Simulation summary

| Compound | Symmetry | Method | Compression modulus [GPa] | experiment |
|---|---|---|---|---|
| GaIn2O6Sc | No. 146 | GGA-PBE | 164 | - |
| HgSSe7Zn7 | No. 6 | SevenNet-l3i5 (machine-learned potential) | 56 | - |
| NRuW | No. 129 | PET-OMAD-S (machine-learned potential) | 326 | - |
| CoCu | No. 187 | GGA-PBEsol | 195 | - |
| N4PbSi2 | No. 6 | PET-MAD-S 1.6 (machine-learned potential) | 151 | - |
| In3PAs2 | Imm2 | PET-OMat-S (machine-learned potential) | 51 | - |
| Se7Te | No. 221 | GGA-PBEsol | 78 | - |
| Be3Cd2Mg3S8 | No. 35 | PET-OMat-S (machine-learned potential) | 65 | - |
| AlZn3 | No. 194 | SevenNet-0 (machine-learned potential) | 58 | - |
| Cd3ZnTe3Se | R3m | GGA-PBE | 39 | - |
| KOSY | No. 10 | GGA-PBEsol | 54 | - |
| AsIn5P4 | No. 160 | MACE-MPA-0 (machine-learned potential) | 65 | - |
| Ge-I | - | SevenNet-0 (machine-learned potential) | 43 | bulk modulus 77 GPa (298 K) |
| Ba3Nb2O9Ti | No. 164 | SevenNet-l3i5 (machine-learned potential) | 154 | - |
| HfO6SnZn2 | No. 146 | GGA-PBEsol | 185 | - |
| ILaO | No. 129 | r2SCAN+D3(BJ) | 31 | - |
| Hg4MgS5 | No. 119 | GGA-PBEsol | 59 | - |
| HfNi4AsP | Cmmm | PET-OMat-S (machine-learned potential) | 184 | - |
| Ge3SiSn2 | No. 8 | GGA-PBE | 53 | - |
| As3PPd2 | No. 1 | PET-OMat-S (machine-learned potential) | 80 | - |
| AlN4Sc3 | No. 47 | MACE-MPA-0 (machine-learned potential) | 214 | - |
| CuAu-ordered GaInP2 | - | DFT-LDA | 79 | - |
| BiI2S2Sb | No. 26 | PET-MAD-S 1.6+D3(BJ) (machine-learned potential) | 21 | - |
| Sn2Si3Ge5 | R3m | GFN1-xTB (tight binding) | 68 | - |